crystal & space group & case & method & remark & result \\
\hline
diamond cubic Si & Fd-3m & Au on Si's site next to interstitial vanadium (V, which isn't a vacancy), charge +2, spin 1, about C2v symmetry, nucleus: Si with 4 Si at 2.35 to 2.42 Å and 1 V at 2.77 Å, 2.77 Å from the atom with the most spin, mean of 4 alike & PBEsol on HSE06 geometries & - & net unpaired spin inside the atomic Voronoi polyhedron 0.055 electrons \\
gas-phase protolysis Rh(C2H4)2Cp + HBr → Rh(C$_{2}$H$_{4}$)$_{2}$Br + CpH & - & - & transition-state theory with Eckart tunneling on PW6B95-D3(BJ)//ωB97X-D3(BJ) & the same calculation in ωB97M-V missed its lab check on rates & log10 of the bimolecular rate constant in cm³/(molecule·s) at 100 °C (high-pressure limit) -24.5; log10 of the bimolecular rate constant in cm³/(molecule·s) at 200 °C (high-pressure limit) -22.3; log10 of the bimolecular rate constant in cm³/(molecule·s) at 300 °C (high-pressure limit) -20.8; log10 of the bimolecular rate constant in cm³/(molecule·s) at 400 °C (high-pressure limit) -19.7 \\
MoCl5 adsorbed on Mo(321) precovered with 5.4 Al per nm² & - & 1.11 nm² cell & optB88-vdW//rev-vdW-DF2 & the same calculation in rev-vdW-DF2 missed its lab check on clean surfaces; it may split as it lands; an adsorbed state may be short-lived; the clean surface was searched harder than the layer & weakening of adsorption relative to the clean surface (positive if weaker) 2.01 eV \\
zinc-blende GaP & F$\bar{4}$3m, No. 216 & substitutional Si impurity at the Ga site neighboring a substitutional N impurity at the P site, most favourable atomic arrangement for each defect charge & DD-r²SCAN & not checked against measurements & isotropic elastic dipole in charge state 0 (positive for lattice expansion) -13.4 eV \\
N at a subsurface interstitial site of Rh(100) & - & most favorable subsurface site in the top 2.15 Å for the most weakly adsorbed atom at a coverage of 5.2 N atoms per nm² (3 per supercell), the rest left on the surface & rev-vdW-DF2 & - & greatest distance moved by a host atom under the combined influence of the cell's N atoms 0.59 Å; host-lattice strain energy per cell due to all N atoms 1.81 eV \\
a-In–Ga–Zn–O with cation ratio In:Ga:Zn = 10:1:1 & - & In atom (bonded to 6 O at 2.12 to 2.19 Å), non-defective cell, melt-quench realization 6 & r²SCAN with semicore states & such values missed their lab check, which had only other elements; a learned potential made the glass & ¹¹⁵In nuclear quadrupole coupling constant (C_Q) 97 MHz \\
single-silanol-terminated (101) surface of α-cristobalite SiO$_{2}$ with a hydroxyl density of 4.9 nm⁻² & - & etch step (*O)SiCl3 + Cl2(g) → *OCl + SiCl4(g) (Cl2 breaking the last Si-O back bond; once the site has reacted with 2 HCl), 1.63 nm² slab model & HSE06-D3(BJ)//r²SCAN+rVV10 with a CCSD(T) cluster correction & not checked against measurements & initial-state adsorption energy E$_{ad}$ (negative for binding) -0.28 eV; reaction energy from separated reactants to separated products 1.63 eV; final-state energy relative to the separated reactants (products still adsorbed) 1.26 eV; desorption energy of the gas-phase product 0.38 eV \\
bare TiN(100) & - & surface Ti atom (bonded to 5 N, and to Cl of the adsorbate; level with the adsorbate-free surface's top heavy atom; one of 3 alike) beside intact adsorbed InCl3, coverage 0.86 per nm² & PBEsol ΔSCF on r²SCAN+rVV10 geometries & its lab check passed, but had no case like this; partly dissociated, with a bond stretched by over 18% & E$_{B}$(Ti 2p3/2) − E$_{B}$(substrate Ti 2p3/2) 0.32 eV \\
B-Nb$_{2}$O$_{5}$ & - & interstitial W atom & r²SCAN & - & Q$_{Bader}$(W), q = +2 2.24 e; Q$_{Bader}$(W), q = 0 1.81 e \\
4H-SiC & P63mc & N on C's site next to Si on C's site, 4H polytype, charge -1, Cs symmetry & RPBE at r²SCAN's lattice & the structure may be metastable in r2SCAN; may depend on the cell's size and k-points & mean separation of the defect's nitrogen atom from 2 neighbouring silicon atoms 1.814 Å \\
ZnTe (F-43m) with Na on 3.12% of the Zn sites (5.6×10²⁰ cm⁻³) & - & periodic array of neutral dopants, at the undoped r2SCAN+rVV10 lattice, no spin-orbit coupling & r²SCAN & not checked against measurements & Fermi level depth below the valence band maximum (undoped host, rigid-band approximation, same hole concentration) 0.160 eV; N(E$_{F}$) of the undoped host with rigid bands at the same hole concentration 5.3e+21 per eV per cm³ \\
a-GaZnO (Ga:Zn = 1:2) & - & H atom (neighbours Ga at 1.57 Å (which has 3 O); nearest O at 2.80 and 2.81 Å) at interstitial H (charge -1; as H on metal; nearest metals Ga at 1.6 Å, Zn at 2.9 Å, Zn at 3.1 Å, Ga at 3.2 Å and Zn at 3.4 Å) & HSE06 on r²SCAN geometries & such values missed their lab check, which had only other elements; a learned potential made the glass; usually not the lowest form at this charge & ²H quadrupole coupling C_Q (eQV_zz/h) 0.073 MHz; electric-field-gradient (EFG) asymmetry η 0.03 \\
Ge(100)-(2×1), with one H on each dimer atom & - & etch step (*Ge)2(*GeH)GeF + H2O(g) → (*Ge)2GeF(OH) + *GeH2 (H2O breaking the Ge-Ge dimer bond), 1.28 nm² cell & transition-state theory on HSE06-D3(BJ)//r²SCAN+rVV10 with a ωB97M-V cluster correction & r2SCAN+rVV10 missed its lab check on barriers & log10 of the rate constant in s⁻¹ for passage from the adsorbed state through the TS at 25 °C -9.0; log10 of the rate constant in s⁻¹ for passage from the adsorbed state through the TS at 250 °C -0.4; log10 of the rate constant in s⁻¹ for passage from the adsorbed state through the TS at 600 °C 4.2 \\
reaction Cu(hfac)2(g) + 2 AlH3(N(CH3)3)(g) → Cu(s) + 2 AlH2(hfac)(g) + 2 N(CH3)3(g) + H2(g) & - & hfac: hexafluoroacetylacetonate & ωB97M-V with measured sublimation enthalpies & this method missed its lab check & reaction enthalpy at 298 K -2.73 eV \\
O-vacancy defect near the interface of an amorphous ZrO$_{2}$ film on amorphous Al$_{2}$O$_{3}$ & - & 0.6 Å into a-ZrO$_{2}$ from interface 1, 3 Zr neighbors, E$_{F}$ = E$_{VBM}$(a-ZrO$_{2}$), O$_{2}$ molecule reference & HISS & one site in one model; not converged with the cell's size; a lower structure may be missing; not checked against measurements & E$_{f}$ (q = +2) -3.14 eV \\
reaction Cu(acac)* + H* → Cu* + Hacac* on Al/Cu-terminated θ-CuAl2(101) & - & Hacac: acetylacetone (enol), acac: acetylacetonate & rev-vdW-DF2 & this method puts whole depositions too far uphill & Δ$_{r}$E for separately adsorbed species 0.75 eV \\
amorphous In-Ga-Zn oxide (In:Ga:Zn = 2:1:2) & - & Ga atom (bonded to 4 O; 1.58 Å from the defect) at an O vacancy (charge +2; the missing O was bonded to 2 In, 1 Ga and 1 Zn; nearest metals Ga at 1.6 Å, Zn at 2.1 Å, In at 2.6 Å, In at 2.8 Å and Zn at 3.4 Å) & r²SCAN & not checked against measurements; a learned potential made the glass; without the cell's charged background, about 0.2 eV higher per unit of positive charge; with the core hole its sign may differ & initial-state chemical shift of the Ga 1s binding energy from its mean in the defect-free film 0.38 eV; change in the atom's initial-state Ga 1s binding energy on introducing the defect 0.40 eV \\
germanium dangling bond back-bonded to three germanium atoms near the interface of HfO$_{2}$ with Ge(001) & - & 0.7 Å into the Ge from interface 2, the lower (001) face of Ge against HfO2, total charge 0, reaction: Ge-H → bare Ge + H on a nearby anion & RPBE + transition-state theory with a kT/h prefactor & one path at one site in one model; not checked against measurements & log10(k$_{f}$/s⁻¹) with zero-point energy correction at 125 °C 9.4; log10(k$_{f}$/s⁻¹) with zero-point energy correction at 400 °C 11.0; log10 of the ZPE-corrected reverse rate constant in s⁻¹ at 125 °C 1.5; log10 of the ZPE-corrected reverse rate constant in s⁻¹ at 400 °C 6.4 \\
cubic InAs (indium arsenide) & F$\bar{4}$3m, No. 216 & [100] compression with full transverse and shear relaxation & r²SCAN & - & lateral strain ε$_{lat}$ normal to the plane containing the load axis and [010] at 12% longitudinal compressive strain 4.8 %; lateral strain ε$_{lat}$ normal to the plane containing the load axis and [010] at 14% longitudinal compressive strain 5.6 %; lateral strain ε$_{lat}$ normal to the plane containing the load axis and [010] at 16% longitudinal compressive strain 6.5 %; lateral strain ε$_{lat}$ normal to the plane containing the load axis and [010] at 18% longitudinal compressive strain 7.4 %; lateral strain ε$_{lat}$ normal to the plane containing the load axis and [010] at 20% longitudinal compressive strain 8.3 %; lateral strain ε$_{lat}$ normal to the plane containing the load axis and [010] at 22% longitudinal compressive strain 9.2 % \\
the reaction Ni(dmap)2* → Ni(CH3N(CH3)CH2C(CH3)O)(dmap)* + H* on Al/Ni-terminated NiAl(110) precovered with 7.3 CH3 per nm² & - & 1.64 nm² cell, dmap: 1-dimethylamino-2-propoxide & harmonic transition-state theory on optB88-vdW//rev-vdW-DF2 & the same calculation in rev-vdW-DF2 missed its lab check on clean surfaces' barriers; may be too fast, as any rise to the separated fragments isn't counted & log10 of the forward rate coefficient in s⁻¹ at 200 °C -1.9; log10 of the forward rate coefficient in s⁻¹ at 300 °C 0.8; log10 of the forward rate coefficient in s⁻¹ at 400 °C 2.6; log₁₀ of the reaction probability per gas-surface collision at 300 °C, without blocking by the layer -8.3 \\
a-InZnO (In:Zn = 1:2) & - & Zn atom (bonded to 4 O at 1.92 to 2.04 Å) (the lower in coupling of 2 such), non-defective cell, melt-quench realization 7 & r²SCAN with semicore states & such values missed their lab check; a learned potential made the glass & ⁶⁷Zn quadrupole coupling constant (C_Q) 10.3 MHz \\
cubic BN & F$\bar{4}$3m, No. 216 & (110) facet, cut across a 1.28 Å interplanar spacing, 19.1 Å slab, both faces B+N terminated, reconstructed in a 2.55 × 7.22 Å supercell & r²SCAN & may be a surface state & binding energy of the highest occupied state relative to the vacuum level 5.88 eV \\
gaseous TaF4(NH2) & - & name: amidotetrafluorotantalum & binary-encounter-Bethe (BEB) theory on G0W0 levels//ωB97X-D3(BJ) & not checked against measurements & maximum total EI cross section 11.0 Å²; electron energy at which the ionization cross section peaks 106 eV \\
a-In–Ga–Zn–O with cation ratio In:Ga:Zn = 3:2:1 & - & Zn atom (bonded to 4 O; 3.32 Å from the defect) at interstitial H (charge -1; as H on metal; nearest metals Zn at 1.8 Å, In at 1.8 Å, In at 2.7 Å, Zn at 3.3 Å and Zn at 3.3 Å) & r²SCAN & not checked against measurements; a learned potential made the glass; usually not the lowest form at this charge; without the cell's charged background, about 0.2 eV higher per unit of positive charge; with the core hole its sign may differ & initial-state chemical shift of the Zn 1s binding energy from its mean in the defect-free film -0.15 eV; change in the atom's initial-state Zn 1s binding energy on introducing the defect -0.21 eV \\